SrRh2Sn2 in Cmme, #67, antimony at the tin position (SbSn) (5-fold site), 1 in 12; HSE06 hybrid DFT; substitution energy -0.3 eV
Ga2B2P3Sb in P1, #1, silicon at the phosphorus position (SiP) (site 2 of 6), 1 in 12; DFT (PBEsol) (remark: doubtful); substitution energy 0.9 eV
Sc5In2Al in Fmmm, #69, silicon at the aluminum position (SiAl), 1 in 4; r²SCAN+D3(BJ)+SOC (remark: doubtful: it includes the strain energy of another functional's geometry); substitution energy -0.4 eV
CoNi2Sn4 in R-3m, #166, zinc at the nickel position (ZnNi), 1 in 8; MACE-MPA-0 (machine-learned potential); substitution energy 0.5 eV
Sc3MoO6 in R-3, La substituting for Sc, 1 in 12; r²SCAN+D3(BJ)-ATM (remark: doubtful: it includes the strain energy of another functional's geometry); substitution energy 1.1 eV
Sr2Pd3AuGa4 in P-4m2, #115, zinc at the gallium position (ZnGa) (site 1 of 3), 1 in 16; r²SCAN+rVV10; substitution energy 0.4 eV
Zr5In in P-62m, #189, hafnium at the zirconium position (HfZr) (next to 2 In and 10 Zr), 1 in 30; r²SCAN+SOC (remark: doubtful: it includes the strain energy of another functional's geometry); substitution energy 0.1 eV
Y5Ge2O12 in C2/m, #12, fluorine at the oxygen position (FO) (site 3 of 4), 1 in 24; DFT (PBEsol); substitution energy -3.2 eV